Calculations on cubic Mg<sub>6</sub>GeO<sub>8</sub> (space group #225) ((001) in-plane biaxial strain of -1.6%) with HSE06 yield an average electron effective mass of 0.37 mₑ.

With LDA, we obtain for tetragonal Tl<sub>4</sub>CdHgSi<sub>2</sub>S<sub>8</sub> (space group #111) an average electron effective mass of 0.40 mₑ.

Calculations on Na4In4As3P (space group P1) with r2SCAN+SOC yield an average electron effective mass of 0.13 mₑ.

Calculations on orthorhombic C<sub>10</sub>H<sub>4</sub>F<sub>2</sub>O<sub>2</sub>Se (space group #62) with optPBE-vdW yield an average electron effective mass of 2.53 mₑ.